Simulation summary

rhombohedral ScTi2VO6 [R3, No. 146], R3 ordering, 100% unlike pairs by r2SCAN -> calculated band gap 0.00 eV
tetragonal Cu5PO4Te [P4/nmm, No. 129] by HSE06 -> calculated smallest direct gap 1.998 eV
orthorhombic Hf2ZrGeS8 [Cmmm, No. 65] by r2SCAN -> volume 22.0 Å³/atom
orthorhombic CoPdNi [Imm2, No. 44] by OFR2 -> net moment 0.95 μB/atom